Ta3Sb5O16 (P1, No. 1) by r²SCAN -> enthalpy of formation -2.19 eV per atom